According to RPBE on r²SCAN geometries, silicon impurity atoms dissolved in RhAl (space group Pm3̄m) (chemical potentials bounded by the elemental phases or spontaneous vacancy formation, competing compounds not considered) (remark: the same calculation in r2SCAN missed its lab check; this route is in doubt) has an equilibrium activation energy of diffusion by Rh vacancies, from its most stable site (Rh-rich) of 8.15 eV and an equilibrium activation energy of diffusion by Rh vacancies, from its most stable site (Al-rich) of 3.39 eV.
According to PBEsol on r²SCAN geometries, dissolved Mn in RhSi (space group Pnma) (rich limits set by the pure elements or spontaneous vacancies, ignoring other compounds) (remark: the same calculation in r2SCAN missed its lab check; this route is in doubt) has an equilibrium activation energy of diffusion by Rh vacancies, from its most stable site (Rh-rich) of 5.92 eV and an equilibrium activation energy of diffusion by Rh vacancies, from its most stable site (Si-rich) of 3.81 eV.